1. YSc2Al3N6 (yttrium scandium aluminum nitride) [C2/m, monoclinic], biaxial ε_∥ = +1%, (001) plane: LDA m_e* 0.35 mₑ
2. CdHg2S3 [Cm]: Stillinger-Weber (force field) Hill shear modulus 29.43 GPa, E_Hill 76.87 GPa
3. anti-K2NiF4-type Bi2Ca4O, [001] axis strained by +3%, remaining dimensions unchanged: PBEsol (remark: without LO-TO splitting) highest phonon wavenumber at q = 0 (without LO–TO splitting) 311 cm-1
4. Pt5PdGe2Si [Amm2], +1.5% uniaxial strain along [010]: r2SCAN first-shell Pt bond distance (max.) 2.967 Å, average strain perpendicular to the loading direction -0.628 %